DFT results

CaS3 (Aea2), -1.5% biaxial strain in the (001) plane by GGA-PBEsol (remark: doubtful) => mean clamped-ion dielectric constant 7.025, n_avg (long-wavelength limit, mean over directions) 2.650
AuGaTi (F-43m), -2.4% biaxial strain in the (001) plane by GGA-PBEsol => average volume per atom 17.9 Å3/atom
Cs2HgClBr3 (Immm), +1% biaxial strain in the (100) plane by GGA-PBEsol => strain-induced change in total energy 0.738 meV atom⁻¹, average of the two in-plane principal stresses (tension taken as positive) 0.308 GPa
CdIn2MgPt2 (P-4m2), +1% biaxial strain in the (001) plane by HSEsol => calculated E_g 0.00 eV
S4Se2V2Zr (P-3m1), -0.75% biaxial strain in the (0001) plane by PBEsol+DMFT => long-time d-shell moment in the paramagnet (maximum over sites) 0.835 μB, max. instantaneous d moment 1.949 μB, quasiparticle mass renormalisation 1.797
Rb2NaAlCl6 (Fm-3m) by r2SCAN meta-GGA => threshold energy for strong absorption (10 per micrometer) 6.855 eV, reflectance at 589 nm 6.889 %, n at 589 nm 1.712, optical extinction coefficient at a wavelength of 589 nm 0.000, n at 193 nm 2.029, optical extinction coefficient at a wavelength of 193 nm 0.087
GaMgPdRh (F-43m) by GGA-PBEsol => DOS within ~0.2 eV of E_F 0.442 states/eV per atom, ⟨v_F⟩ 5.119 10⁵ m/s, directionally averaged bare plasma frequency 5.430 eV, direction-averaged ρλ 12.34 10⁻¹⁶ Ω m²
In2GaBP3Sb (Amm2) by HSE06 hybrid DFT => mass density 4.899 g cm⁻³, average distance from each atom to its closest neighbor 2.271 angstrom, length of lattice vector a 3.959 angstrom, lattice constant b 7.810 angstrom, c-axis lattice parameter 11.51 angstrom, mean bond length at the In site for 4-fold coordination 2.579 angstrom